DFT results

When C (Fd-3m) (biaxially strained by -0.8% in the (001) plane) is calculated with DFT-PBE, the effective mass of electrons is 0.40 m₀. Measurements on unstrained C (diamond, Fd-3m) find an electron mass of 0.386 m_e (single crystal, conductivity, time-resolved cyclotron resonance). When MgO2Zn (P4/mmm) (+2.4% (001) biaxial strain, out-of-plane dimension fixed) is calculated with AM05, the effective mass of electrons is 0.22 m₀. When AlGeHSr (P3m1) (+2% (0001) biaxial strain, out-of-plane dimension fixed) is calculated with DFT-PBEsol, the effective mass of electrons is 0.22 m₀. We ran PW91 on zinc-blende CdTe (F-43m) (+3.6% biaxial strain in the (001) plane) and found that its effective mass of electrons is 0.05 m₀. In experiments on unstrained CdTe (F-43m), the electron mass is 0.1 m_e (298 K). We ran DFT-PBEsol on rock-salt SrSe (Fm-3m) (-2.4% uniaxial strain along [110]) (remark: doubtful) and found that its effective mass of electrons is 0.37 m₀. When c-BN (biaxially strained by +1% in the (110) plane) is calculated with PBE+D3, the effective mass of electrons is 0.39 m₀. When Al2InP2Sb (I-4m2) is calculated with RPBE, the effective mass of electrons is 0.13 m₀. We ran DFT (LDA) on zinc-blende CdS (F-43m) and found that its effective mass of electrons is 0.12 m₀. As measured, CdS (P63mc) has an electron mass of 0.2 m_e (at Γ). We ran PBEsol+D3(BJ) on HgZnS2 (P3m1) and found that its effective mass of electrons is 0.06 m₀. When Al3PSb2 (I-4m2) ([001]–[100] shear strain: +1.12%) is calculated with DFT-PBEsol, the effective mass of electrons is 0.18 m₀. We ran DFT (r2SCAN) on K2Te (Fm-3m) and found that its effective mass of electrons is 0.32 m₀. When NNaO2 (Imm2) is calculated with DFT (r2SCAN), the effective mass of electrons is 2.63 m₀. When 3C-CSi (-0.8% uniaxial deformation along [110]) is calculated with DFT-PBEsol, the effective mass of electrons is 0.29 m₀. When unstrained CSi (zincblende, F-43m) is measured, the electron mass is 0.31 m_e. We ran DFT-PBEsol on ClH3Na4 (Pm-3m) and found that its effective mass of electrons is 0.48 m₀. When AsLi3 (P6_3/mmc) (same cell size and shape as Li3P) is calculated with PBEsol+SOC, the effective mass of electrons is 0.27 m₀. When cubic BiK3 (under 1.5 GPa pressure) is calculated with DFT (LDA), the effective mass of electrons is 0.09 m₀.